Calculated properties

compound & space group & case & functional & remark & result \\
\hline
gadolinium- and cerium-doped Pca2_1 ZrO$_2$ with the two dopants on 6.25% and 3.12% of the cation sites respectively and 1.56% of the O sites vacant for charge compensation & - & stress-free, single Zr$_{29}$Gd$_2$CeO$_{63}$ special quasirandom structure, collective polarization reversal through the Pbcm intermediate with oxygen crossing the cation planes & r²SCAN+rVV10 & this method missed its lab check; real films switch at far lower fields & E$_c$,int from the path's maximum slope, forward direction 13.5 MV/cm; intrinsic coercive field for backward switching, from the steepest slope of the energy path 16.8 MV/cm \\
gaseous BH2(OH2) & - & name: aquadihydridoboron & ωB97M-V//ωB97X-D3(BJ) & not checked against measurements & vertical detachment energy (VDE) of the anion as a loosely bound fragment complex 2.64 eV \\
a-Al$_2$O$_3$ with an OH site density of 7.2 sites/nm² & - & reaction O-H* + MoOF4 → O-MoOF3* + HF at a full inhibitor layer of acetic acid (bound by AcOH + OH* → C2H3O2* + H2O; 5.4 per nm²), less one molecule per cell,, simulation cell cross-section 1.11 nm² & optB88-vdW//r²SCAN+rVV10 & not checked against measurements; one patch of a glass that a learned potential made; the reference layer relaxed to a lower form; the slab has a lower form & energy of the transition state with respect to the separated reactants 0.55 eV; activation energy E$_a$ referenced to the adsorbed state 1.58 eV; TS energy on the inhibited surface relative to that on the uninhibited surface, each at its best site 1.76 eV; ΔE, separated reactants → adsorbed products 0.13 eV; reaction energy from the separated reactants to the separated products -0.19 eV \\
WO3 & P21/c & interstitial N, with the pure elements as reservoirs & HSE06 & a lower state may be missing; not checked against measurements & E$_{form}$ (E$_F$ at midgap) 1.54 eV; defect charge state q (E$_F$ at midgap) 3 e; formation energy (charge +3, Fermi level at VBM) -3.12 eV; formation energy (charge +1, Fermi level at VBM) 1.34 eV; formation energy (charge 0, Fermi level at VBM) 3.86 eV \\